Simulation summary

| crystal | case | functional | remark | lower bound on log10(r_uptake on Ru(0001) / r_uptake on SiO2) at 150 °C | lower bound on log10(r_uptake on Ru(0001) / r_uptake on SiO2) at 250 °C | lower bound on log10(r_uptake on Ru(0001) / r_uptake on SiO2) at 350 °C | upper estimate of log10 of the uptake rate on Ru(0001) relative to SiO2 at 150 °C | upper estimate of log10 of the uptake rate on Ru(0001) relative to SiO2 at 250 °C | upper estimate of log10 of the uptake rate on Ru(0001) relative to SiO2 at 350 °C |
|---|---|---|---|---|---|---|---|---|---|
| clean Ru(0001) vs. amorphous SiO2 with 4.1 OH/nm² | initial uptake of RuO4 after the inhibitor butanal (100 Pa; a full layer wherever it stays), at 10 Pa precursor | transition-state theory on optB88-vdW//r²SCAN+rVV10 (no better than guessing on published processes) | r2SCAN+rVV10 missed its lab check on sticking probabilities; first steps on ideal surfaces, not a film's selectivity; one patch of a glass that a learned potential made; the limits are for a further step that takes 1 s or no time; the slab has a lower form; this approach missed its lab check on selectivity | 10.1 | 8.8 | 7.4 | 22.2 | 20.9 | 19.5 |